the CoPdSi2 (001) surface (P21) (4.7 Å film) was studied in MACE-MPA-0 (machine-learned potential), where its surface energy equals 1.1 J m-2.
Within rev-vdW-DF2, W substituting for Nb (next to 6 C) in Nb4C3N (P-6m2) (25% W) is found to have a DOS near EF (about ±0.4 eV) of 0.529 states/eV per atom.
The (100) surface of Ga3PAsSb (Imm2) (4.0 Å film) was studied in HSEsol, where its ionization potential equals 5.2 eV.
the Ga6PAs5 (010) surface (Cm) (12.1 Å film) was studied in PBE, where its surface energy equals 0.6 J m-2.
MnNiZn2 (P4/mmm) was studied in PBEsol, where its net magnetic moment μ equals 0.7 Bohr magnetons per atom.
Within PET-OMat-S (machine-learned potential), the D022 VPt3 (100) surface (5.8 Å film) is found to have a surface energy of 2.2 J m-2.
Within SevenNet-l3i5 (machine-learned potential), WSiC2 (P63mc) (remark: without LO-TO splitting) is found to have a highest Γ-point phonon frequency of 922 cm⁻¹.
Fe substituting for Zr in cubic BaZrO3 (Pm-3m) (1 in 8) was studied in vdW-DF2, where its net magnetic moment of the simulation cell (spin only) equals 4 μ_B and its largest local magnetic moment (spin contribution) equals 3.341 μ_B.
Within LDA, tetragonal WSi2 (I4/mmm) is found to have a DOS near EF (about ±0.2 eV) of 0.085 states/eV per atom.
Within r2SCAN, B_C (site 3 of 3) in Ti8C5 (R-3m) (1 in 10) is found to have a DOS near EF (about ±0.4 eV) of 0.514 states/eV per atom.
Within AM05, A15 Mo3Al (Pm-3n) is found to have a DOS near EF (about ±0.4 eV) of 0.439 states/eV per atom.
Neutral V_P (site 2 of 2) in barringerite (Fe2P) (27-atom cell) was studied in optB88-vdW, where its DOS near EF (about ±0.4 eV) equals 0.923 states/eV per atom, its degree of spin polarisation around EF equals -31.19 %, its net magnetic moment of the simulation cell (spin only) equals 28.52 μ_B and its largest local magnetic moment (spin contribution) equals 2.233 μ_B.
A two-dimensional structure of W4S5Se3 (Cm) (2 layers) was studied in PBE+D3(BJ), where its calculated band gap Eg equals 1.2 eV.
the fluorite-type SrF2 (111) surface (6.6 Å film) was studied in PBEsol, where its EA equals 1.3 eV.
Within PBEsol, a (111)-cut slab of Zr3Cd (about 8 Å thick, with Mg for the outermost Cd) is found to have a DOS near EF (about ±0.2 eV) of 1.633 states/eV per atom.
MgLaAuAl (F-43m) was studied in optB88-vdW, where its DOS near EF (about ±0.2 eV) equals 0.454 states/eV per atom and its average vF equals 6.593 10⁵ m/s.